Calculated properties

Calculations on Sr3AlO in Pm-3m with hybrid DFT (HSE06) yield an electronic density of states near the Fermi level (within about 0.4 eV) of 0.546 states/eV per atom. With vdW-DF3-opt1, we obtain for Li3Al2GaS6 in Cm a ΔHf of -1.24 eV/atom. With hybrid DFT (HSE06), we obtain for a Cu substitutional on Co (Cu_Co) in La3CoSn in Pm-3m (on 1 of 8 sublattice sites) an electronic density of states near the Fermi level (within about 0.4 eV) of 0.495 states/eV per atom. With DFT (r2SCAN), we obtain for a slab model of the (101) surface of Zr2TiZn3 (≈12-Å-thick layer, film plane {310} in the underlying cubic frame, outermost Zn exchanged for Cd) (remark: doubtful: the cells may be in different spin or electronic states, so their differences needn't come from the stated change) an electronic density of states near the Fermi level (within about 0.2 eV) of 0.495 states/eV per atom. Calculations on a neutral Pd monovacancy (V_Pd) (site 1 of 3) in Ba2Pd4AuSb3 in P-4m2 (pure-element reservoirs, 30-atom supercell) with DFT-PBEsol yield an E_form of 1.12 eV. Calculations on a (100)-oriented NbPt6Ni2 surface in C2/m (11.0 Å thick layer) with vdW-DF3-opt2 yield a calculated energy band gap of 0.00 eV. With PET-OMat-S (machine-learned potential), we obtain for an As substitutional on Se (As_Se) (site 3 of 3) in NbMoSe3Te in P-3m1 (on 1 of 18 sublattice sites) (remark: doubtful: it includes the strain energy of another functional's geometry) a substitution energy of 1.15 eV. With DFT-PBEsol, we obtain for K2FeC4O4 in Fddd a calculated largest energy gap near the Fermi level of 3.569 eV and a calculated energy gap between occupied and unoccupied states of 3.569 eV. With DFT (LDA), we obtain for a Ga substitutional on Al (Ga_Al) in Mg3ZnAl3 in P63/m (on 1 of 12 sublattice sites) (remark: doubtful: it includes the strain energy of another functional's geometry) a substitution energy of -0.17 eV. Experiment gives bulk Rh2O3 (III, Pbca) a band gap of 1.2 eV. With r2SCAN+SOC, we obtain for a (100)-oriented Rh2O3 surface in Pbcn (14.5 Å thick layer) a calculated minimum direct band gap of 0.852 eV. Calculations on YRhPtSi2 in Cmme with vdW-DF3-opt1 yield an electronic density of states near the Fermi level (within about 0.4 eV) of 0.368 states/eV per atom. Calculations on TiCu3 in Fm-3m with DFT (r2SCAN) yield an electronic density of states near the Fermi level (within about 0.4 eV) of 0.665 states/eV per atom. Calculations on a (110)-oriented MnFe2Ga surface in Fm-3m (6.0 Å thick layer) with hybrid DFT (HSE06) (remark: not the ground state) yield an electronic density of states near the Fermi level (within about 0.2 eV) of 0.177 states/eV per atom, a spin polarization near the Fermi level of 58.05 % and a highest spin magnetic moment among all atomic sites of 3.723 μ_B. Calculations on PuOsB4 in Cmmm with PBEsol+SOC (remark: not the ground state) yield an electronic density of states near the Fermi level (within about 0.4 eV) of 0.814 states/eV per atom, a highest spin magnetic moment among all atomic sites of 3.892 μ_B and a maximum absolute local orbital moment of 1.924 μ_B. Calculations on a neutral Hf monovacancy (V_Hf) (13-fold site) in Hf6PtIn2 in P-62m (pure-element reservoirs, 27-atom supercell) with MS0 (remark: doubtful: it includes the strain energy of another functional's geometry) yield an E_form of 2.31 eV. With DFT-PBEsol, we obtain for the (100) surface of BaAu3Si in I4mm (9.3 Å film) an electronic density of states near the Fermi level (within about 0.2 eV) of 0.535 states/eV per atom.